Calculated properties

hexagonal Zr3PdCu2Al3 [No. 189]
functional: optPBE-vdW
density of states within about 0.4 eV of the Fermi energy: 0.588 states/eV per atom

hexagonal Nb2Mn3Pd [No. 194], platinum dopant on a palladium site (PtPd), 1 in every 6 substituted
functional: r2SCAN+rVV10+SOC
density of states within about 0.4 eV of the Fermi energy: 0.883 states/eV per atom

monoclinic InGa3AsSb3 [No. 8], neutral gallium vacancy (VGa) (next to 3 As, 1 Ga, 1 In and 1 Sb), 32 atoms per supercell
functional: PBEsol
density of states within about 0.4 eV of the Fermi energy: 0.391 states/eV per atom

orthorhombic WTiMo2S8 [No. 25], neutral sulfur vacancy (VS) (next to 2 Mo and 1 W), 24 atoms per supercell
functional: vdW-DF-cx
density of states within about 0.4 eV of the Fermi energy: 0.391 states/eV per atom

La2GaTe [Cmcm]
functional: HSE06
density of states within about 0.4 eV of the Fermi energy: 0.555 states/eV per atom

Ti2SbTe2 [R-3m], neutral Te interstitial, 35-atom cell
functional: HSE06+D3(BJ)
density of states within about 0.4 eV of the Fermi energy: 0.442 states/eV per atom

tetragonal Pd2AuZn [No. 123]
functional: PBEsol
density of states within about 0.4 eV of the Fermi energy: 0.581 states/eV per atom
G_VRH: 36.78 GPa
isotropic Young's modulus in the Voigt–Reuss–Hill (VRH) scheme: 103.1 GPa
elastic tensor component C11: 213.9 GPa
elastic tensor component C12: 130.4 GPa
elastic tensor component C13: 174.7 GPa

monoclinic Mg2AlNb6C3 [No. 8]
functional: HSE03
density of states within about 0.4 eV of the Fermi energy: 0.367 states/eV per atom
ΔH_mix relative to MgNb2C (R3m) and AlNb2C (R3m): 0.568 meV per atom

cubic Hf2RuRh [No. 225]
functional: PBEsol
density of states within about 0.4 eV of the Fermi energy: 0.729 states/eV per atom

cubic CrCo7 [No. 225], neutral chromium vacancy (VCr), 32 atoms per supercell
functional: PBEsol
remark: doubtful
density of states within about 0.4 eV of the Fermi energy: 1.343 states/eV per atom
spin polarisation of the electronic states near the Fermi level: -41.89 %
net μ_spin per cell: 33.43 μB
maximum local spin moment: 1.701 μB

A15 Nb3Pt [Pm-3n], Zn substituting for Nb, 1 in 24
functional: PBEsol
density of states within about 0.4 eV of the Fermi energy: 0.962 states/eV per atom

tetragonal CrAu2 [No. 139], neutral gold antisite on the chromium site (AuCr), 24 atoms per supercell
functional: PBEsol
density of states within about 0.4 eV of the Fermi energy: 0.641 states/eV per atom
spin polarisation of the electronic states near the Fermi level: 12.44 %
net μ_spin per cell: 3.794 μB
maximum local spin moment: 3.352 μB